DFT results

1. w-Al₀.₅₇₄Zn₀.₂₁₃Hf₀.₂₁₃N with a 180° domain wall on (101̄0), the zigzag inversion boundary IDB*, one random arrangement of 216 sites: r2SCAN+rVV10 mean bond length of Al (inside a domain) 1.906 Å, mean bond length of Zn (inside a domain) 2.050 Å, mean bond length of Hf (inside a domain) 2.050 Å, mean bond length of Al (at the wall) 1.904 Å, mean bond length of Zn (at the wall) 2.038 Å, mean bond length of Hf (at the wall) 2.053 Å
2. w-AlN with a 180° domain wall on (314̄0), an IDB* with a kink every 3½ cells, whose step moves those kinks, at +3% biaxial strain across the polar axis: r2SCAN+rVV10 mean bond length of Al (inside a domain) 1.918 Å, mean bond length of Al (at the wall) 1.914 Å, mean bond length of Al (at the moving wall's transition state) 1.920 Å
3. w-Al₀.₉₅₄Sc₀.₀₄₆N with a 180° domain wall on (101̄0), the zigzag inversion boundary IDB*, one random arrangement of 216 sites: r2SCAN+rVV10 mean bond length of Al (inside a domain) 1.892 Å, mean bond length of Sc (inside a domain) 2.051 Å, mean bond length of Al (at the wall) 1.887 Å, mean bond length of Sc (at the wall) 2.053 Å
4. anatase TiO2 with 2 Al for Ti and 2 Cl for O in 8 formula units, lowest arrangement found, stress-free, space group P-1: r2SCAN+rVV10 (remark: not checked against measurements) mean bond length of Al 1.838 Å, shortest bond of Al 1.773 Å, effective coordination number of Al 4.1, largest displacement of Al from its ideal site 0.95 Å, mean bond length of Ti 1.910 Å, shortest bond of Ti 1.734 Å
5. rutile TiO₂ with 2 Al_Ti and 1 V_O per 8-f.u. cell, lowest arrangement found, (101) film at -2% biaxial strain, space group P1: r2SCAN+rVV10 (remark: not checked against measurements) mean bond length of Al 1.859 Å, shortest bond of Al 1.781 Å, effective coordination number of Al 5.5, largest displacement of Al from its ideal site 0.29 Å, mean bond length of Ti 1.917 Å, shortest bond of Ti 1.747 Å
6. w-AlP with a 180° domain wall on (112̄0), the armchair inversion boundary, at -3% biaxial strain across the polar axis: r2SCAN+rVV10 mean bond length of Al (inside a domain) 2.335 Å, mean bond length of Al (at the wall) 2.325 Å, mean bond length of Al (at the moving wall's transition state) 2.316 Å
7. w-Al₀.₈₃₃Y₀.₁₆₇N with a 180° domain wall on (101̄0), the zigzag inversion boundary IDB*, one random arrangement of 216 sites: r2SCAN+rVV10 mean bond length of Al (inside a domain) 1.912 Å, mean bond length of Y (inside a domain) 2.251 Å, mean bond length of Al (at the wall) 1.905 Å, mean bond length of Y (at the wall) 2.254 Å
8. the 180° domain wall on (10-10) in wurtzite Al0.750Yb0.250N, the zigzag inversion boundary IDB*, one random arrangement of 216 sites: r2SCAN+rVV10 mean bond length of Al (inside a domain) 1.917 Å, mean bond length of Yb (inside a domain) 2.203 Å, mean bond length of Al (at the wall) 1.907 Å, mean bond length of Yb (at the wall) 2.219 Å